First-principles data

r²SCAN gives MgRhAu2 [I4/mmm] a calculated band gap of 0.00 eV.
HSE06 predicts that C14H18BrF2NO3 [P21] has a calculated band gap of 5.30 eV.
HSE06 gives Na3UTi2S6 [C2/m] a calculated band gap of 0.96 eV.
HSE06 predicts that Cs3SiF7 [P4/mbm] has a calculated band gap of 7.89 eV.
HSE06 predicts that Sc(OH)3 [R-3] has a calculated band gap of 7.16 eV.
HSE06 gives Ba2MnV2O8(OH) [P21/m] a calculated band gap of 2.40 eV.
r²SCAN gives Sr2Cu4ZnGe3 [P-4m2] a calculated band gap of 0.00 eV.
HSE06 predicts that YCu3Pd4O12 [Im-3] has a calculated band gap of 0.00 eV.
HSE06 gives CrIrI6 [C2] a calculated band gap of 1.74 eV.
HSE06 gives EuLuSe2 [R-3m] a calculated band gap of 0.00 eV.
r2SCAN+rVV10 predicts that Ag2Pb2US6 [C2/m] has a calculated band gap of 0.67 eV.
HSE06 gives Rb5AsS4Cl2 [Amm2] a calculated band gap of 3.38 eV.
r2SCAN+rVV10 gives Sr2Ag2BiP [P3m1] a calculated band gap of 0.00 eV.
r²SCAN gives Sc3WMn8 [P1] a calculated band gap of 0.00 eV.
HSE06 predicts that Ag2GeF6 [P21/c] has a calculated band gap of 3.97 eV.
r²SCAN gives Pa2N3H [C2/m] a calculated band gap of 1.66 eV.